Simulation summary

When SnIrS3 in No. 11 is calculated with r2SCAN+rVV10, the electronic density of states at the Fermi level N(EF) is 0.29 per eV per atom.
We ran r2SCAN+rVV10 on Ga3AsTe3 in No. 8 and found that its occupied As 4p band centre relative to EF is -3.98 eV, its occupation n_5s per Te atom is 1.7, its occupied Te 5s band centre relative to EF is -11.63 eV, its occupation n_5p per Te atom is 4.2 and its occupied Te 5p band centre relative to EF is -3.25 eV.
We ran r2SCAN on ZnTcF6 in No. 148 and found that its magnetization M is 0.38 μ_B/atom.
When C16H14Cl3N3O in No. 2 is calculated with r2SCAN+rVV10, the electron effective mass at 4° from the b axis is 2.2 mₑ, the effective mass mn* for electrons 6° away from [10−1] is 17 mₑ and the effective mass mn* for electrons 24° away from [101] is 42 mₑ.